Calculated properties

r2SCAN run on ZrMoMn (space group Imma) finished: average Zr Bader charge = 1.31 e, average Mo Bader charge = -0.88 e, average Mn Bader charge = -0.44 e
r2SCAN run on PuPd2Si2 (space group I4/mmm) finished: σ_abs/V for a small spherical nanoparticle in water at λ = 400–700 nm = 24 μm²/μm³, σ_abs/V for a small spherical nanoparticle in water at λ = 700–1350 nm = 6.1 μm²/μm³
r2SCAN run on NbNiCuZn (space group No. 216) (remark: metallic, and in good metals electrons carry most of the heat) finished: ratio of bulk to shear moduli (K/G) = 3.19, compressional wave velocity = 5.42 km/s, sound velocity vT (shear mode) = 2.55 km/s, mean sound speed = 2.87 km/s, θD = 362 K, minimal lattice thermal conductivity (k_min) = 1.0 W/mK
r2SCAN run on BaCaGaGe (space group No. 38) finished: reflectance at a wavelength of 450 nm = 40 %, reflectance at a wavelength of 550 nm = 43 %, reflectance at a wavelength of 633 nm = 47 %, reflectance at a wavelength of 650 nm = 47 %